Relaxed structures from a DFT study of these cases:
- an O vacancy with added 2 H near the interface of monoclinic HfO2(001) on amorphous SiO2
- an O vacancy near the interface of monoclinic HfO2(001) on amorphous SiO2

They can include metastable forms and reference structures, such as a clean host or a free molecule. Learned potentials proposed many of the starting structures, and made any amorphous part.

A periodic cell (H2Hf50O177Si39, charge +1, net moment 1 μB), relaxed in r2SCAN:
268
Lattice="11.4649 0 0 0.1224 11.5557 0 0 0 26.6217" pbc="T T T"
O 0.54 4.074 0.044
O 10.491 1.832 0.094
O 2.887 8.641 0.097
O 7.94 8.838 0.106
O 3.449 11.314 0.092
O 1.188 6.726 0.217
O 6.139 4.156 0.293
O 2.786 2.287 0.518
O 9.651 5.285 0.533
O 0.593 9.303 0.524
O 7.454 0.244 0.627
Hf 5.68 11.396 0.664
O 5.467 6.994 0.76
Hf 3.553 6.773 0.938
Hf 9.996 9.011 0.968
Hf 0.781 2.227 1.208
Hf 7.753 4.49 1.22
Hf 9.129 0.782 1.392
Hf 4.72 3.186 1.374
Hf 0.135 5.576 1.574
Hf 2.409 10.095 1.551
O 3.599 4.892 1.747
Hf 6.826 7.991 1.664
O 1.187 0.305 1.778
O 8.303 2.684 1.798
O 5.842 9.722 1.88
O 10.635 7.35 2.002
O 5.475 1.447 2.364
O 10.138 10.687 2.411
O 0.916 3.767 2.538
O 7.754 6.163 2.451
O 3.29 8.348 2.574
O 10.814 1.747 2.733
O 8.616 8.672 2.717
O 6.297 4.024 2.812
O 1.668 6.273 2.834
O 3.856 10.965 2.784
O 3.552 2.853 3.241
O 10.336 5.116 3.237
O 8.152 0.559 3.288
O 1.261 9.738 3.301
O 5.903 7.585 3.499
Hf 0.212 -0.001 3.648
Hf 7.144 2.291 3.665
Hf 2.62 4.616 3.685
Hf 9.499 6.969 3.696
Hf 4.838 9.345 3.739
Hf 3.98 1.05 4.019
Hf 10.861 3.348 4.137
Hf 6.324 5.686 4.148
Hf 1.776 7.926 4.132
Hf 8.673 10.299 4.09
O 1.94 0.794 4.403
O 6.656 10.048 4.444
O 8.856 3.039 4.496
O 4.322 5.402 4.459
O 11.228 7.575 4.564
O 5.871 1.309 5.035
O 1.311 3.623 5.101
O 8.222 5.925 5.103
O 10.56 10.535 5.067
O 3.653 8.243 5.164
O 11.146 1.459 5.334
O 6.601 3.778 5.377
O 2.062 6.064 5.418
O 8.942 8.385 5.362
O 4.367 10.712 5.356
O 3.603 2.019 5.925
O 8.29 11.287 5.94
O 10.501 4.377 5.957
O 5.959 6.578 6.047
O 1.38 8.929 5.986
Hf 1.597 1.726 6.266
Hf 8.484 4.054 6.326
Hf 10.848 8.631 6.33
Hf 6.285 10.964 6.282
Hf 3.935 6.354 6.351
Hf 9.909 0.416 6.712
Hf 5.332 2.744 6.698
Hf 3.127 9.652 6.749
Hf 0.773 5.046 6.768
Hf 7.696 7.348 6.758
O 2.103 11.41 7.027
O 8.978 2.237 7.132
O 4.358 4.522 7.117
O 6.693 9.115 7.075
O 11.311 6.845 7.216
O 6.235 1.049 7.661
O 1.663 3.346 7.708
O 8.572 5.662 7.748
O 10.903 10.275 7.685
O 4.001 7.942 7.766
O 0.106 1.296 7.942
O 4.789 10.531 7.933
O 7.021 3.631 7.989
O 2.446 5.908 8.042
O 9.354 8.218 8.009
O 8.851 0.094 8.541
O 4.333 2.454 8.555
O 11.145 4.689 8.628
O 2.085 9.324 8.65
O 6.663 7.049 8.676
Hf 7.918 1.887 8.911
Hf 3.339 4.192 8.947
Hf 5.665 8.814 8.922
Hf 1.107 11.13 8.874
Hf 10.235 6.529 9.014
Hf 4.758 0.616 9.281
Hf 0.179 2.87 9.348
Hf 9.378 9.832 9.348
Hf 7.075 5.211 9.396
Hf 2.51 7.49 9.427
O 2.732 0.368 9.572
O 7.405 9.562 9.683
O 5.079 4.931 9.839
O 9.653 2.427 9.884
O 0.521 7.08 9.909
O 6.652 0.867 10.262
O 2.039 3.153 10.288
O 11.297 10.07 10.261
O 8.948 5.452 10.358
O 4.412 7.761 10.399
O 0.473 0.953 10.544
O 5.148 10.245 10.505
O 7.325 3.359 10.562
O 2.824 5.583 10.65
O 9.658 7.933 10.694
O 4.384 1.579 11.1
O 8.974 11.009 11.186
O 11.276 3.823 11.273
O 2.072 8.642 11.262
Hf 9.233 3.76 11.45
Hf 2.368 1.204 11.469
O 6.714 6.117 11.526
Hf 7.032 10.451 11.586
Hf 4.733 5.887 11.653
Hf 11.487 8.197 11.705
Hf 10.806 11.367 11.835
Hf 6.216 2.137 11.896
Hf 3.959 9.426 11.946
Hf 1.61 4.525 11.998
O 2.871 11.008 12.142
Hf 8.372 7.04 12.396
O 7.542 8.766 12.369
O 5.103 3.886 12.562
O 1.509 6.976 12.584
O 8.212 2.544 12.834
O 2.595 2.869 12.807
O 10.986 9.74 12.791
O 6.717 0.466 12.915
O 4.09 7.606 12.986
O 9.319 4.917 13.083
O 10.458 7.05 13.148
O 5.377 10.242 13.135
O 0.572 0.679 13.181
O 3.244 5.351 13.274
O 4.861 1.684 13.625
Si 4.03 3.112 13.579
O 0.516 4.916 13.592
Si 2.783 6.869 13.633
H 9.245 0.511 13.709
Si 10.555 5.573 13.929
Si 5.38 0.078 14.098
Si 8.958 1.909 14.176
H 10.248 2.604 14.325
O 1.656 9.878 14.262
O 8.069 6.907 14.363
Si 0.896 11.34 14.523
O 4.143 11.246 14.953
O 3.761 3.51 15.08
O 2.395 7.453 15.079
O 10.92 11.036 15.231
O 6.355 0.245 15.401
O 10.4 5.324 15.515
O 9.162 9.01 15.49
O 1.698 0.513 15.639
O 8.167 2.023 15.579
Si 1.772 8.889 15.56
Si 8.281 7.659 15.768
O 0.269 8.708 16.108
Si 10.464 9.735 16.099
Si 3.141 11.258 16.182
Si 6.836 1.446 16.353
O 6.84 7.964 16.398
O 5.814 2.706 16.499
Si 4.467 3.605 16.524
O 2.712 9.72 16.584
O 4.71 5.188 16.731
O 9.024 6.829 16.971
Si 10.252 5.79 17.069
O 3.58 0.458 17.486
O 0.156 6.509 17.526
O 3.385 3.087 17.596
O 4.614 7.732 17.609
O 10.136 10.218 17.583
O 7.114 0.851 17.83
Si 6.111 8.359 17.771
Si 4.209 6.188 17.91
O 6.294 9.947 17.883
O 2.631 6.071 18.131
O 10.017 4.634 18.212
Si 3.072 1.713 18.383
O 1.499 1.558 18.691
Si 1.188 6.379 18.757
Si 6.97 11.106 18.786
Si 9.994 10.567 19.142
O 5.011 5.68 19.217
O 6.683 7.715 19.162
O 8.405 10.707 19.446
O 10.69 0.361 19.452
O 1.254 7.743 19.598
O 3.953 1.75 19.721
Si 10.728 4.36 19.681
O 0.662 5.181 19.705
Si 0.369 1.422 19.849
O 5.868 11.338 19.939
O 11.055 2.818 19.964
Si 6.169 6.451 20.033
O 10.681 9.39 20.022
O 7.408 5.472 20.314
Si 0.686 8.916 20.525
O 1.779 10.124 20.482
Si 4.772 0.793 20.725
O 9.812 4.841 20.929
O 1.13 0.992 21.233
O 5.817 1.71 21.535
Si 8.342 5.006 21.548
O 5.479 6.832 21.463
O 3.627 0.016 21.603
Si 2.154 11.237 21.617
O 5.227 4.202 21.968
O 7.751 3.588 22.132
O 0.557 8.439 22.073
Si 6.247 3.007 22.368
Si 5.041 5.709 22.544
O 8.315 6.17 22.704
O 3.549 5.834 23.093
O 1.679 10.6 23.054
Si 0.734 9.304 23.425
O 6.001 5.829 23.845
O 6.07 2.5 23.909
Si 7.399 6.587 23.991
O 10.757 9.764 23.975
O 10.145 0.677 24.32
O 7.132 8.155 24.253
O 11.247 2.973 24.405
O 1.707 4.691 24.352
Si 3.221 5.179 24.546
O 8.271 10.421 24.505
O 3.536 1.425 24.585
O 1.337 8.38 24.607
O 10.703 5.487 24.756
Si 9.805 10.752 24.803
Si 4.811 2.433 24.896
O 4.128 3.886 24.941
Si 0.335 4.35 25.053
Si 11.097 1.6 25.194
O 8.134 6.009 25.328
Si 7.273 9.404 25.286
O 1.131 1.066 25.679
O 3.457 6.227 25.699
O 5.936 10.182 25.713
Si 9.683 6.198 25.779
Si 2.767 1.086 25.973
O 10.141 7.707 26.014
Si 1.387 8.209 26.201
O 5.218 1.82 26.368
O 9.974 10.762 26.427

A periodic cell (H2Hf50O177Si39, charge +1, net moment 1 μB), relaxed in r2SCAN:
268
Lattice="11.4649 0 0 0.1224 11.5557 0 0 0 26.6217" pbc="T T T"
O 0.531 4.087 0.049
O 10.495 1.839 0.097
O 2.884 8.652 0.088
O 7.943 8.849 0.11
O 3.453 11.33 0.089
O 1.178 6.74 0.21
O 6.152 4.173 0.299
O 2.786 2.306 0.512
O 9.656 5.305 0.538
O 0.594 9.323 0.513
O 7.455 0.26 0.627
Hf 5.682 11.411 0.684
O 5.467 7.023 0.755
Hf 3.556 6.794 0.95
Hf 10.002 9.03 0.972
Hf 0.785 2.248 1.211
Hf 7.763 4.506 1.232
Hf 9.129 0.799 1.396
Hf 4.733 3.203 1.382
Hf 2.416 10.112 1.543
Hf 0.143 5.595 1.579
Hf 6.835 8 1.673
O 1.199 0.326 1.771
O 8.312 2.701 1.802
O 3.621 4.912 1.754
O 5.87 9.74 1.895
O 10.643 7.369 2.002
O 5.487 1.464 2.372
O 10.142 10.707 2.402
O 0.929 3.787 2.54
O 7.763 6.18 2.461
O 3.305 8.374 2.568
O 10.825 1.767 2.735
O 8.626 8.687 2.722
O 6.308 4.041 2.822
O 1.692 6.293 2.821
O 3.873 10.985 2.775
O 3.559 2.869 3.234
O 10.35 5.138 3.241
O 8.157 0.577 3.292
O 1.263 9.755 3.274
O 5.904 7.596 3.498
Hf 0.229 0.021 3.643
Hf 7.158 2.313 3.68
Hf 2.641 4.638 3.688
Hf 9.513 6.991 3.704
Hf 4.854 9.368 3.744
Hf 3.996 1.07 4.023
Hf 10.877 3.372 4.143
Hf 1.793 7.953 4.123
Hf 8.684 10.318 4.091
Hf 6.338 5.706 4.165
O 1.955 0.808 4.406
O 8.871 3.072 4.491
O 4.341 5.41 4.479
O 6.672 10.048 4.464
O 11.247 7.589 4.559
O 5.888 1.33 5.044
O 10.568 10.567 5.048
O 1.331 3.656 5.099
O 8.24 5.947 5.117
O 3.67 8.266 5.163
O 11.166 1.488 5.331
O 6.616 3.801 5.39
O 2.086 6.101 5.414
O 8.966 8.406 5.371
O 4.392 10.743 5.354
O 3.617 2.067 5.909
O 1.39 8.998 5.926
O 8.304 11.304 5.939
O 10.521 4.394 5.965
O 5.98 6.616 6.056
Hf 1.614 1.76 6.269
Hf 8.502 4.077 6.333
Hf 10.873 8.659 6.324
Hf 6.303 10.982 6.294
Hf 3.953 6.38 6.37
Hf 9.926 0.444 6.696
Hf 5.337 2.767 6.712
Hf 3.134 9.675 6.74
Hf 0.804 5.082 6.764
Hf 7.724 7.366 6.779
O 2.164 11.47 7.041
O 8.958 2.242 7.098
O 4.391 4.553 7.142
O 6.747 9.148 7.118
O 11.344 6.883 7.212
O 6.242 1.071 7.672
O 1.685 3.378 7.712
O 10.91 10.31 7.65
O 8.604 5.675 7.769
O 4.033 7.981 7.773
O 0.125 1.324 7.939
O 4.815 10.546 7.95
O 7.035 3.655 8.005
O 2.473 5.945 8.043
O 9.382 8.227 8.026
O 8.857 0.119 8.535
O 2.042 9.331 8.522
O 4.314 2.454 8.558
O 11.196 4.746 8.611
O 6.684 7.05 8.686
Hf 7.928 1.906 8.893
Hf 5.693 8.83 8.944
Hf 1.128 11.151 8.862
Hf 3.352 4.232 8.969
Hf 10.282 6.543 9.017
Hf 4.766 0.625 9.3
Hf 0.207 2.928 9.346
Hf 9.405 9.871 9.337
Hf 7.113 5.225 9.422
Hf 2.527 7.576 9.441
O 2.761 0.283 9.664
O 9.655 2.569 9.765
O 7.434 9.514 9.764
O 5.113 4.918 9.872
O 0.555 7.142 9.914
O 11.291 10.152 10.205
O 6.657 0.858 10.283
O 2.063 3.201 10.31
O 8.974 5.487 10.417
O 4.453 7.752 10.402
O 0.504 1.021 10.531
O 5.183 10.243 10.542
O 7.358 3.337 10.578
O 2.845 5.627 10.65
O 9.728 7.953 10.709
O 4.394 1.626 11.106
O 2.134 8.853 11.123
O 11.289 3.929 11.236
O 8.992 10.965 11.153
Hf 2.372 1.241 11.499
Hf 9.263 3.639 11.543
O 6.735 6.148 11.523
Hf 4.73 5.95 11.627
Hf 7.104 10.405 11.649
Hf 0.18 8.276 11.714
Hf 10.796 11.513 11.795
Hf 6.23 2.163 11.858
Hf 3.87 9.501 11.915
Hf 1.594 4.6 12.039
Hf 8.537 7.012 12.151
H 9.845 1.789 12.262
O 7.62 8.71 12.441
O 2.996 11.167 12.366
O 5.122 3.845 12.57
O 1.47 6.888 12.612
O 11.027 9.826 12.72
O 2.602 2.9 12.833
O 7.236 0.583 12.941
O 7.925 2.88 13.034
O 4.026 7.742 13.011
O 9.299 5.026 13.055
O 5.465 10.475 13.123
O 0.591 0.684 13.197
O 10.462 7.11 13.193
O 3.323 5.412 13.274
O 4.844 1.583 13.643
Si 4.052 3.082 13.563
O 0.449 4.777 13.647
Si 2.747 6.903 13.608
Si 8.372 1.479 13.796
Si 10.579 5.603 13.918
Si 5.045 0.024 14.279
O 1.575 9.829 14.289
O 7.965 6.772 14.471
Si 0.782 11.286 14.495
H 7.788 5.832 14.614
O 3.84 3.492 15.069
O 2.336 7.419 15.09
O 10.761 10.978 15.126
O 3.887 11.054 15.067
O 8.101 1.724 15.402
O 8.993 8.972 15.436
O 6.115 0.196 15.467
O 10.316 5.394 15.512
Si 1.621 8.803 15.559
O 1.484 0.423 15.729
Si 8.202 7.643 15.882
O 11.542 8.602 15.989
Si 10.331 9.693 16.012
Si 6.801 1.374 16.333
Si 2.881 11.15 16.312
O 5.888 2.716 16.505
Si 4.515 3.586 16.521
O 6.742 7.893 16.455
O 2.439 9.622 16.706
O 4.734 5.168 16.768
O 8.985 6.836 17.049
Si 10.235 5.793 17.084
O 10.037 10.156 17.512
O 3.418 0.369 17.553
O 3.421 3.024 17.555
O 0.136 6.503 17.553
O 4.532 7.714 17.665
O 7.112 0.797 17.807
Si 6.024 8.342 17.83
Si 4.174 6.148 17.941
O 6.251 9.924 17.9
O 2.599 5.98 18.134
O 9.983 4.62 18.203
Si 3.029 1.708 18.393
O 1.453 1.669 18.7
Si 1.171 6.32 18.781
Si 6.958 11.079 18.794
Si 9.979 10.52 19.079
O 6.625 7.71 19.204
O 10.697 0.311 19.345
O 4.969 5.663 19.258
O 8.397 10.668 19.435
O 1.264 7.671 19.637
O 3.938 1.742 19.709
Si 10.676 4.324 19.682
O 0.634 5.102 19.697
Si 0.311 1.41 19.823
O 10.691 9.344 19.939
O 5.865 11.344 19.945
O 10.931 2.768 19.973
Si 6.128 6.435 20.072
O 7.378 5.466 20.323
Si 0.677 8.88 20.51
O 1.771 10.087 20.459
Si 4.751 0.791 20.726
O 9.782 4.852 20.922
O 1.076 0.951 21.194
O 5.782 1.716 21.542
O 5.456 6.834 21.498
O 3.593 0.009 21.579
Si 8.317 5.006 21.559
Si 2.123 11.214 21.591
O 5.218 4.209 21.991
O 7.737 3.579 22.129
O 0.509 8.44 22.063
Si 6.232 3.005 22.38
Si 5.026 5.709 22.582
O 8.289 6.171 22.709
O 1.655 10.589 23.03
O 3.532 5.838 23.115
Si 0.705 9.301 23.418
O 6.072 2.496 23.918
O 5.992 5.835 23.875
Si 7.39 6.599 24.009
O 10.733 9.77 23.965
O 10.144 0.685 24.317
O 7.123 8.168 24.259
O 11.229 2.983 24.409
O 1.702 4.678 24.361
O 8.257 10.436 24.507
O 3.542 1.435 24.587
Si 3.21 5.178 24.568
O 1.323 8.386 24.597
O 10.701 5.502 24.756
Si 9.793 10.763 24.803
Si 4.814 2.439 24.909
O 4.135 3.894 24.945
Si 0.323 4.357 25.059
Si 11.095 1.607 25.197
O 8.138 6.024 25.335
Si 7.267 9.418 25.297
O 1.133 1.076 25.667
O 3.447 6.227 25.716
O 5.93 10.193 25.728
Si 9.687 6.218 25.785
Si 2.766 1.1 25.974
O 10.142 7.727 26.011
Si 1.383 8.222 26.196
O 5.223 1.834 26.378
O 9.97 10.774 26.422

A periodic cell (H2Hf50O177Si39, charge +1, net moment 1 μB), relaxed in r2SCAN:
268
Lattice="11.4649 0 0 0.1224 11.5557 0 0 0 26.6217" pbc="T T T"
O 0.503 4.063 0.034
O 10.457 1.817 0.086
O 2.844 8.627 0.062
O 7.905 8.832 0.104
O 3.412 11.302 0.077
O 1.141 6.715 0.185
O 6.102 4.148 0.283
O 2.741 2.278 0.499
O 9.619 5.276 0.53
O 0.554 9.293 0.491
O 7.414 0.236 0.612
O 5.434 6.998 0.729
Hf 5.637 11.389 0.678
Hf 3.523 6.768 0.913
Hf 9.962 9.003 0.96
Hf 0.744 2.217 1.205
Hf 7.715 4.481 1.215
Hf 9.085 0.775 1.384
Hf 4.682 3.181 1.373
Hf 2.368 10.079 1.527
Hf 0.101 5.567 1.567
O 3.568 4.893 1.736
Hf 6.792 7.975 1.663
O 1.154 0.297 1.764
O 8.268 2.677 1.791
O 5.818 9.711 1.878
O 10.601 7.341 1.992
O 5.436 1.436 2.356
O 7.714 6.149 2.448
O 10.094 10.677 2.386
O 0.877 3.757 2.53
O 3.253 8.337 2.545
O 10.779 1.733 2.731
O 8.581 8.655 2.713
O 6.256 4.012 2.803
O 1.631 6.258 2.821
O 3.821 10.952 2.759
O 3.501 2.84 3.217
O 10.295 5.101 3.225
O 8.107 0.547 3.272
O 1.209 9.718 3.257
O 5.852 7.565 3.483
Hf 0.301 11.541 3.638
Hf 7.105 2.281 3.663
Hf 2.58 4.605 3.683
Hf 9.462 6.954 3.692
Hf 4.798 9.334 3.728
Hf 3.936 1.038 4.008
Hf 10.826 3.339 4.14
Hf 1.736 7.918 4.11
Hf 8.634 10.29 4.079
Hf 6.281 5.673 4.152
O 1.9 0.764 4.404
O 6.62 10.021 4.438
O 8.821 3.019 4.498
O 4.283 5.376 4.465
O 11.192 7.539 4.56
O 5.826 1.299 5.018
O 10.515 10.531 5.041
O 1.273 3.618 5.096
O 8.184 5.912 5.106
O 3.608 8.23 5.145
O 11.117 1.452 5.338
O 4.332 10.707 5.332
O 6.562 3.765 5.361
O 2.023 6.058 5.417
O 8.912 8.371 5.364
O 3.555 2.03 5.89
O 1.325 8.96 5.912
O 8.248 11.292 5.917
O 10.463 4.376 5.952
O 5.921 6.569 6.044
Hf 1.559 1.716 6.277
Hf 8.444 4.045 6.322
Hf 10.816 8.603 6.325
Hf 6.245 10.948 6.27
Hf 3.891 6.338 6.36
Hf 9.876 0.398 6.697
Hf 5.28 2.736 6.687
Hf 3.067 9.638 6.725
Hf 0.738 5.036 6.777
Hf 7.663 7.331 6.766
O 8.967 2.237 7.139
O 4.321 4.516 7.133
O 6.667 9.101 7.073
O 2.102 11.429 7.052
O 11.285 6.837 7.236
O 6.178 1.042 7.632
O 10.85 10.257 7.648
O 1.612 3.334 7.715
O 8.543 5.639 7.77
O 3.965 7.939 7.756
O 4.745 10.507 7.911
O 0.066 1.265 7.968
O 6.974 3.619 7.955
O 2.407 5.901 8.049
O 9.317 8.18 8.02
O 8.796 0.065 8.507
O 4.227 2.409 8.518
O 1.971 9.273 8.507
O 11.102 4.673 8.637
O 6.624 7.021 8.671
Hf 7.886 1.861 8.872
Hf 5.619 8.786 8.911
Hf 1.048 11.082 8.886
Hf 3.277 4.185 8.963
Hf 10.208 6.503 9.044
Hf 4.667 0.583 9.247
Hf 9.352 9.815 9.331
Hf 0.12 2.855 9.385
Hf 7.049 5.186 9.396
Hf 2.466 7.533 9.442
O 2.677 0.207 9.681
O 7.354 9.53 9.674
O 5.055 4.879 9.848
O 9.609 2.353 9.947
O 0.497 7.089 9.924
O 6.569 0.814 10.197
O 11.218 10.067 10.223
O 1.977 3.138 10.314
O 8.92 5.387 10.416
O 4.388 7.712 10.389
O 7.314 3.282 10.46
O 5.086 10.213 10.489
O 0.429 0.941 10.576
O 2.789 5.564 10.647
O 9.647 7.911 10.718
O 4.286 1.611 11.04
O 2.081 8.848 11.117
O 8.919 10.972 11.131
O 11.206 3.837 11.286
Hf 2.309 1.183 11.514
Hf 9.148 3.682 11.524
O 6.68 6.106 11.524
Hf 7.001 10.472 11.506
Hf 4.678 5.892 11.623
Hf 6.103 2.158 11.734
Hf 11.545 8.23 11.695
Hf 3.819 9.454 11.894
Hf 10.698 11.478 11.862
Hf 1.532 4.551 12.043
Hf 8.362 7.062 12.344
O 7.496 8.773 12.332
O 3.059 11.149 12.42
O 5.014 3.863 12.503
O 1.425 6.87 12.572
O 11.012 9.812 12.785
O 2.555 2.863 12.853
O 7.645 2.906 12.899
O 3.964 7.725 13.027
O 10.438 6.989 13.11
O 5.546 10.532 13.075
O 0.737 0.68 13.151
O 9.576 1.137 13.23
O 9.291 4.817 13.175
O 3.254 5.383 13.287
Si 4.019 3.084 13.541
O 4.845 1.597 13.578
Si 2.677 6.874 13.59
O 0.451 4.747 13.671
H 7.728 3.278 13.78
Si 10.545 5.532 13.935
Si 5.182 0.085 14.218
O 1.641 9.815 14.266
O 8.107 6.979 14.351
Si 1.008 11.31 14.431
Si 9.843 1.277 14.798
O 3.918 3.453 15.07
O 2.231 7.382 15.076
O 10.814 11.253 15.126
O 6.468 0.339 15.163
H 10.885 2.231 15.171
O 4.167 11.095 15.204
O 10.382 5.388 15.549
O 8.987 9.226 15.479
Si 1.651 8.808 15.56
O 1.67 0.378 15.707
Si 8.273 7.745 15.736
O 8.593 1.53 15.796
O 0.094 8.833 16.002
Si 10.328 9.868 16.055
Si 7.031 1.353 16.287
O 6.157 2.745 16.307
O 6.826 7.907 16.407
Si 3.054 11.099 16.355
Si 4.717 3.529 16.463
O 2.568 9.569 16.66
O 4.841 5.111 16.755
O 9.151 7.062 16.947
Si 10.303 5.931 17.068
O 3.714 2.873 17.533
O 0.25 6.604 17.498
O 10.141 10.492 17.497
O 4.625 7.648 17.637
O 3.458 0.257 17.681
O 6.995 0.757 17.782
Si 6.121 8.275 17.798
Si 4.256 6.088 17.917
O 6.307 9.863 17.934
O 2.673 5.96 18.125
O 10.023 4.814 18.247
Si 3.153 1.667 18.435
O 1.563 1.734 18.7
Si 1.262 6.421 18.746
Si 6.966 11.051 18.807
Si 10.045 10.672 19.105
O 5.03 5.591 19.242
O 6.708 7.624 19.173
O 8.45 10.745 19.422
O 10.75 0.449 19.46
O 1.396 7.809 19.549
Si 10.735 4.468 19.704
O 0.663 5.295 19.736
O 4.002 1.72 19.785
O 10.776 9.431 19.845
Si 0.423 1.533 19.851
O 11.076 2.914 19.932
O 5.893 11.288 19.983
Si 6.179 6.374 20.058
O 7.419 5.402 20.346
Si 0.756 8.972 20.454
O 1.82 10.204 20.455
Si 4.823 0.761 20.788
O 9.83 4.878 20.981
O 1.191 1.069 21.22
O 5.474 6.783 21.468
O 5.897 1.671 21.563
Si 8.353 4.997 21.602
Si 2.172 11.287 21.629
O 3.658 0.017 21.665
O 5.249 4.158 21.977
O 0.547 8.501 21.994
O 7.784 3.574 22.198
Si 6.279 2.981 22.409
Si 5.026 5.662 22.553
O 8.283 6.179 22.73
O 1.641 10.633 23.035
O 3.523 5.781 23.065
Si 0.698 9.325 23.385
O 6.058 2.478 23.939
O 5.969 5.802 23.86
O 10.709 9.769 23.915
Si 7.355 6.583 24.017
O 10.102 0.669 24.306
O 1.661 4.682 24.334
O 7.07 8.146 24.263
O 11.21 2.958 24.396
Si 3.179 5.157 24.531
O 8.229 10.402 24.487
O 3.508 1.409 24.576
O 1.29 8.389 24.565
O 10.654 5.468 24.745
Si 9.764 10.739 24.78
Si 4.778 2.417 24.904
O 4.09 3.868 24.923
Si 0.293 4.337 25.046
Si 11.059 1.585 25.186
O 8.092 6.002 25.347
Si 7.23 9.402 25.292
O 1.093 1.043 25.654
O 3.419 6.216 25.67
O 5.895 10.183 25.713
Si 9.648 6.189 25.778
Si 2.726 1.073 25.962
O 10.103 7.701 25.994
Si 1.343 8.198 26.167
O 5.175 1.811 26.375
O 9.94 10.743 26.399
